Compound	System	Functional	Shortest Cl–Ru interatomic distance [Å]	Bader-analysis charge state of the chlorine solute (negative = electrons gained) [e]	Extra boundary-normal displacement of the grains compared with the clean boundary (positive = expansion) [Å]
Cl impurity at the hcp Ru (11-23)[1-100] symmetric tilt GB	substituting for Ru, 1.21 solute atoms per nm²	r2SCAN meta-GGA	2.29	-0.52	0.03